Computed values

| formula | case | functional | remark | Bader atomic charge of H [e] |
|---|---|---|---|---|
| H at an interstitial site in low-density amorphous InGaZnO4, ρ = 5.24 g cm⁻³ | charge 0, with H bonded to In at 2.29 Å, and 2.36 Å from the nearest O | DFT (r2SCAN) | a learned potential made the glass | -0.04 |